1. spinel Co₃S₄(100) surface, a half layer of Co termination above 2 S: DFT (r2SCAN) displacement of surface cobalt atoms away from the middle of the slab -1.90 Å